{"compound": "Ga₂SiTe(101) surface", "space_group": "I4̄2d", "method": "band alignment in G0W0 (on r²SCAN's bands)", "quasiparticle ionisation energy (IE) from G_0W_0 [eV]": 5.33, "electron affinity χ at the G_0W_0 level [eV]": 3.76}
{"compound": "Al₂Te₃(101̄) surface", "space_group": "Cc", "method": "band alignment in G0W0 (on r²SCAN's bands)", "quasiparticle ionisation energy (IE) from G_0W_0 [eV]": 6.37, "EA (G0W0, most stable surface) [eV]": 3.80}
{"compound": "Ba₂(O₂)F₂(001) surface", "space_group": "C2/m", "method": "band alignment in G0W0 (on r²SCAN's bands)", "remark": "about 0.9 eV less on a face of like energy", "quasiparticle ionisation energy (IE) from G_0W_0 [eV]": 6.70, "EA (G0W0, most stable surface) [eV]": 0.46}
{"compound": "Mg₂GeO₄(010) surface", "space_group": "Imma", "method": "band alignment in G0W0 (on r²SCAN's bands)", "quasiparticle ionisation energy (IE) from G_0W_0 [eV]": 8.42, "electron affinity χ at the G_0W_0 level [eV]": 2.03}
{"compound": "ZrGeO₄(001) surface", "space_group": "I4₁/a", "method": "band alignment in G0W0 (on r²SCAN's bands)", "quasiparticle ionisation energy (IE) from G_0W_0 [eV]": 9.19, "EA (G0W0, most stable surface) [eV]": 2.85}
{"compound": "Ba2WO5", "space_group": "Pnma", "system": "(001) surface, atoms: as cut", "method": "band alignment in G0W0 (on r²SCAN's bands)", "quasiparticle ionisation energy (IE) from G_0W_0 [eV]": 4.38, "electron affinity χ at the G_0W_0 level [eV]": -0.32}
{"compound": "Mg₂SnO₄(001) surface", "space_group": "Imma", "method": "band alignment in G0W0 (on r²SCAN's bands)", "remark": "from the mean of two faces 0.4 eV apart; about 1.0 eV more on a face of like energy", "quasiparticle ionisation energy (IE) from G_0W_0 [eV]": 8.22, "electron affinity χ at the G_0W_0 level [eV]": 3.93}
{"compound": "CaHgO₂(112̄0) surface", "space_group": "R3̄m", "method": "G0W0 from r²SCAN, with the vacuum from r²SCAN", "quasiparticle ionisation energy (IE) from G_0W_0 [eV]": 6.43, "electron affinity χ at the G_0W_0 level [eV]": 1.99}